First-principles data

## C$_{8}$H$_{10}$FN$_{3}$O$_{5}$ [#4]
r²SCAN+rVV10 results
minimum hydrogen–oxygen bond distance d$_{min}$: 0.97 Å
minimum hydrogen–nitrogen bond distance d$_{min}$: 1.03 Å
minimum carbon–hydrogen bond distance d$_{min}$: 1.08 Å
minimum carbon–oxygen bond distance d$_{min}$: 1.22 Å
minimum carbon–nitrogen bond distance d$_{min}$: 1.28 Å
N–N nearest-neighbor distance: 1.34 Å

## NbPdAl [Cmcm]
DFT-r2SCAN results
minimum palladium–aluminum bond distance d$_{min}$: 2.67 Å
Nb–Nb nearest-neighbor distance: 2.68 Å

## Sc$_{4}$InSbN$_{2}$ [#187]
DFT-r2SCAN results
minimum scandium–nitrogen bond distance d$_{min}$: 2.23 Å
minimum scandium–antimony bond distance d$_{min}$: 3.02 Å
minimum scandium–indium bond distance d$_{min}$: 3.13 Å

## YMg$_{8}$Pd$_{4}$ [#139]
DFT-r2SCAN results
minimum magnesium–palladium bond distance d$_{min}$: 2.74 Å
minimum yttrium–magnesium bond distance d$_{min}$: 3.14 Å

## Ni2PtZn [P4/mmm]
DFT-r2SCAN results
Ni–Ni nearest-neighbor distance: 2.58 Å
minimum platinum–zinc bond distance d$_{min}$: 2.58 Å

## Y$_{2}$RuRh [#225]
DFT-r2SCAN results
minimum yttrium–rhodium bond distance d$_{min}$: 2.95 Å
minimum yttrium–ruthenium bond distance d$_{min}$: 2.95 Å

## K3Sc3HfS8 [R-3m]
DFT-r2SCAN results
minimum hafnium–sulfur bond distance d$_{min}$: 2.57 Å
minimum scandium–sulfur bond distance d$_{min}$: 2.59 Å
minimum potassium–sulfur bond distance d$_{min}$: 3.15 Å

## CaAl2F8 [C2/c]
DFT-r2SCAN results
minimum aluminum–fluorine bond distance d$_{min}$: 1.72 Å
minimum calcium–fluorine bond distance d$_{min}$: 2.19 Å

## ScCuAgIn [#216]
DFT-r2SCAN results
minimum silver–indium bond distance d$_{min}$: 2.84 Å
minimum copper–indium bond distance d$_{min}$: 2.84 Å
minimum scandium–copper bond distance d$_{min}$: 2.84 Å

## C$_{19}$H$_{8}$AuCl$_{10}$Tl [#2]
r²SCAN+rVV10 results
minimum carbon–hydrogen bond distance d$_{min}$: 1.08 Å
C–C nearest-neighbor distance: 1.39 Å
minimum carbon–chlorine bond distance d$_{min}$: 1.72 Å
minimum gold–carbon bond distance d$_{min}$: 2.05 Å
minimum thallium–gold bond distance d$_{min}$: 2.91 Å

## Tl$_{2}$AgBrCl$_{2}$ [#63]
r²SCAN+rVV10 results
minimum silver–chlorine bond distance d$_{min}$: 2.61 Å
minimum silver–bromine bond distance d$_{min}$: 2.64 Å
minimum thallium–chlorine bond distance d$_{min}$: 2.88 Å

## Zr$_{5}$PdZn$_{4}$ [#123]
DFT-r2SCAN results
minimum zirconium–zinc bond distance d$_{min}$: 2.88 Å
minimum zirconium–palladium bond distance d$_{min}$: 2.89 Å